Simulation summary

Q: What does GGA-PBEsol give for HfPd6Ag (P4/mmm)?
A: The density of states within about 0.4 eV of the Fermi level is 0.801 states/eV per atom.

Task: estimate the r²SCAN result for a (101) film of BaMg (~12 Å thick, outermost Ba replaced by Sr).
Answer: work function 2.72 eV